Calculated properties

Mo<sub>5</sub>Nb<sub>6</sub>W (001) (Immm), d<sub>slab</sub> = 13.6 Å | BEEF-vdW | work function: 4.66 eV
Ir<sub>2</sub>Ti<sub>3</sub>W, (110)-oriented film, ~9 Å thick ({110} of the parent cubic lattice), outermost Ir replaced by Rh | HSE03 | work function: 4.48 eV
IrPt (100) (P4/nmm), d<sub>slab</sub> = 9.6 Å | r2SCAN+SOC | work function: 5.06 eV
Mn<sub>3</sub>Ni<sub>5</sub>Pt<sub>2</sub> (110) (Pmmm), d<sub>slab</sub> = 8.4 Å | r2SCAN meta-GGA | work function: 4.74 eV
InTe<sub>4</sub>Y<sub>5</sub>, (001)-oriented film, approximately 9 Å thick, indexed in the unit cell of the ordered structure | BEEF-vdW | work function: 3.42 eV
La<sub>3</sub>Ni<sub>4</sub>Si<sub>2</sub> (010) (C2/m), d<sub>slab</sub> = 4.0 Å | DFT (PBEsol) | work function: 2.96 eV
CaNiIn2 (Cmcm), (001) surface, 15.0 Å film | DFT (PBEsol) | work function: 4.11 eV
LaSi<sub>3</sub>Ta, (11-20)-oriented film, about 9 Å thick, orientation given in the ordered crystal's axes, with gallium in place of the outermost silicon | rev-vdW-DF2 | work function: 4.48 eV
NbPd<sub>2</sub>, (010)-oriented film, ~10 Å thick, outermost Pd replaced by Ni | r2SCAN meta-GGA | work function: 4.21 eV
AuHfPt<sub>2</sub>, (110)-oriented film, ~12 Å thick, outermost Au replaced by Ag | DFT-LDA | work function: 4.95 eV
Al<sub>3</sub>MoRu<sub>4</sub> (100) (I4/mmm), d<sub>slab</sub> = 8.5 Å | HSE06 hybrid DFT | work function: 4.82 eV
Al<sub>2</sub>CoCuNi (11-20) (P3m1), d<sub>slab</sub> = 7.8 Å | r2SCAN+rVV10 | work function: 4.73 eV
TaAs2, (101) film, about 10 Å thick, with Ge for the outermost As | HSE06 hybrid DFT | work function: 4.68 eV
MoAs<sub>2</sub> (molybdenum diarsenide) (C2/m), (110) face, d<sub>slab</sub> = 6.1 Å | r2SCAN+SOC | work function: 4.80 eV
Sb<sub>6</sub>Sc<sub>5</sub>Zr (010) (C2/m), d<sub>slab</sub> = 18.4 Å | DFT-LDA | work function: 3.99 eV
Pd2In (Pnma), (100) surface, 11.3 Å film | WC | work function: 4.29 eV
Hf<sub>5</sub>N<sub>6</sub>Y (010) (C2/m), d<sub>slab</sub> = 4.8 Å | HSE06 hybrid DFT | work function: 3.49 eV
INU, neutral vacancy on the I sublattice in a sheet, supercell of 24 atoms | GAM (remark: doubtful) | work function: 4.00 eV
Y2Ni3 (Cmce), (110) surface, 8.8 Å film | vdW-DF-cx | work function: 3.46 eV
RhCu4Al5 (P4/m), (110) surface, 4.6 Å film | HSE06 hybrid DFT | work function: 4.21 eV
AlN<sub>2</sub>Ta (11-20) (P3m1), d<sub>slab</sub> = 7.8 Å | TASK | work function: 2.77 eV
AuCu<sub>2</sub>Sn<sub>3</sub> (11-20) (R-3), d<sub>slab</sub> = 10.9 Å | r2SCAN+SOC | work function: 4.43 eV
Au2GeBi2 (P-1), (100) surface, 7.9 Å film | DFT (PBEsol) | work function: 4.12 eV
PtRh<sub>2</sub> (100) (I4/mmm), d<sub>slab</sub> = 5.4 Å | r2SCAN meta-GGA | work function: 4.98 eV